Calculated properties

[DFT (PBEsol)] NbNi2Si2 [#139]: elastic constant C33 = 333.1 GPa, elastic constant C44 = 91.03 GPa, Poisson's ratio (Hill average) = 0.317, longitudinal speed of sound in a polycrystal = 6.824 km/s, transverse speed of sound in a polycrystal = 3.532 km/s, elastic Debye temperature = 505.0 K
[DFT (PBEsol)] Mo2CuAl9 [#149]: elastic constant C33 = 246.4 GPa, elastic constant C44 = 87.01 GPa, Poisson's ratio (Hill average) = 0.364
[DFT (PBEsol)] Sc3TiSn2N2 [#156]: elastic constant C33 = 249.1 GPa, elastic constant C44 = 81.40 GPa, Poisson's ratio (Hill average) = 0.228, longitudinal speed of sound in a polycrystal = 6.367 km/s, transverse speed of sound in a polycrystal = 3.781 km/s, elastic Debye temperature = 496.3 K
[r2SCAN meta-GGA] LaSbO4 [#88]: elastic constant C33 = 168.8 GPa, elastic constant C44 = 37.48 GPa, Poisson's ratio (Hill average) = 0.354, longitudinal speed of sound in a polycrystal = 5.265 km/s, transverse speed of sound in a polycrystal = 2.500 km/s, elastic Debye temperature = 344.7 K
[DFT (PBEsol)] LaCu2Al3 [#191]: elastic constant C33 = 183.2 GPa, elastic constant C44 = 77.43 GPa, Drude plasma energy (mean over directions) = 4.373 eV, Drude plasma energy (in the basal plane) = 4.511 eV, Drude plasma energy (along c) = 4.084 eV, resistivity times mean free path, ρλ (mean over directions) = 16.77 10⁻¹⁶ Ω m²
[HSE06 hybrid DFT] WV2SiC4 [#156]: elastic constant C33 = 394.4 GPa, elastic constant C44 = 67.36 GPa, Poisson's ratio (Hill average) = 0.344, longitudinal speed of sound in a polycrystal = 7.217 km/s, transverse speed of sound in a polycrystal = 3.521 km/s, elastic Debye temperature = 525.7 K
[DFT (PBEsol)] TiNi2P2 [#139]: elastic constant C33 = 323.2 GPa, elastic constant C44 = 22.26 GPa, Drude plasma energy (mean over directions) = 3.180 eV, Drude plasma energy (in the basal plane) = 3.272 eV, Drude plasma energy (along c) = 2.988 eV, resistivity times mean free path, ρλ (mean over directions) = 18.93 10⁻¹⁶ Ω m²
[DFT (PBEsol)] K2CaMgAs2 [#115]: elastic constant C33 = 43.17 GPa, elastic constant C44 = 10.64 GPa, Poisson's ratio (Hill average) = 0.256, longitudinal speed of sound in a polycrystal = 4.126 km/s, transverse speed of sound in a polycrystal = 2.363 km/s, elastic Debye temperature = 253.9 K
[HSE06 hybrid DFT] La3Tl2Ga [#164]: elastic constant C33 = 102.8 GPa, elastic constant C44 = 20.53 GPa, Poisson's ratio (Hill average) = 0.311, longitudinal speed of sound in a polycrystal = 3.167 km/s, transverse speed of sound in a polycrystal = 1.659 km/s, elastic Debye temperature = 177.8 K
[DFT (PBEsol)] BaCuGe [#194]: elastic constant C33 = 78.52 GPa, elastic constant C44 = 21.86 GPa, Drude plasma energy (mean over directions) = 4.398 eV, Drude plasma energy (in the basal plane) = 5.153 eV, Drude plasma energy (along c) = 2.219 eV, resistivity times mean free path, ρλ (mean over directions) = 14.15 10⁻¹⁶ Ω m²
[DFT (PBEsol)] Pd5Sn7 [I4mm]: elastic constant C33 = 145.5 GPa, elastic constant C44 = 26.36 GPa, Poisson's ratio (Hill average) = 0.355, longitudinal speed of sound in a polycrystal = 4.032 km/s, transverse speed of sound in a polycrystal = 1.912 km/s, elastic Debye temperature = 233.6 K
[DFT (PBEsol)] Na4OBrI [#107]: elastic constant C33 = 41.22 GPa, elastic constant C44 = 8.60 GPa, Poisson's ratio (Hill average) = 0.274, longitudinal speed of sound in a polycrystal = 3.565 km/s, transverse speed of sound in a polycrystal = 1.988 km/s, elastic Debye temperature = 231.8 K
[HSE06 hybrid DFT] Nb2BP [#194]: elastic constant C33 = 435.1 GPa, elastic constant C44 = 219.6 GPa, Poisson's ratio (Hill average) = 0.222, longitudinal speed of sound in a polycrystal = 7.970 km/s, transverse speed of sound in a polycrystal = 4.763 km/s, elastic Debye temperature = 652.4 K
[DFT (PBEsol)] WNi4Al3 [#139]: elastic constant C33 = 261.9 GPa, elastic constant C44 = 101.1 GPa, Poisson's ratio (Hill average) = 0.357, longitudinal speed of sound in a polycrystal = 5.621 km/s, transverse speed of sound in a polycrystal = 2.648 km/s, elastic Debye temperature = 384.7 K
[rVV10] ZrHfS3Te [#156]: elastic constant C33 = 38.62 GPa, elastic constant C44 = 6.02 GPa, Poisson's ratio (Hill average) = 0.285
[DFT (PBEsol)] La4CuGa [P4/mmm]: elastic constant C33 = 31.13 GPa, elastic constant C44 = 21.43 GPa, Poisson's ratio (Hill average) = 0.276, longitudinal speed of sound in a polycrystal = 2.782 km/s, transverse speed of sound in a polycrystal = 1.548 km/s, elastic Debye temperature = 171.2 K